Simulation summary

rev-vdW-DF2 predicts that IF3 (space group P-1) (remark: doubtful: it relaxed to a cell whose proportions differ from the given one's by over 8%) has a formation energy per atom of -1.54 eV/atom.
hybrid DFT (HSE06) gives AuCu$_{5}$ (space group P$\bar{6}$2m, no. 189) a formation energy per atom of -0.02 eV/atom.
MACE-MPA-0 (machine-learned potential) predicts that Sc$_{2}$Ni$_{3}$Cu$_{3}$ (space group R32, no. 155) has a formation energy per atom of -0.30 eV/atom.
N12 gives Al$_{2}$Ti$_{2}$O$_{7}$ (space group Fd$\bar{3}$m, no. 227) a formation energy per atom of -2.47 eV/atom.
mBEEF gives LuSc$_{5}$Se$_{4}$S$_{4}$ (space group P$\bar{1}$, no. 2) (remark: doubtful: it includes the strain energy of another functional's geometry) a formation energy per atom of -2.00 eV/atom.
optPBE-vdW predicts that TiPtSi (space group Pnma, no. 62) has a formation energy per atom of -0.94 eV/atom.
DFT (r2SCAN) gives NbRu$_{2}$RhAl$_{2}$ (space group P4mm, no. 99) a formation energy per atom of -0.73 eV/atom.
Measurements on Zn3Sb2 (phase not stated) find a formation enthalpy of -30.5 kJ/mol (298 K). PET-OMAD-S (machine-learned potential) gives Zn3Sb2 (space group R-3c) a formation energy per atom of 0.07 eV/atom.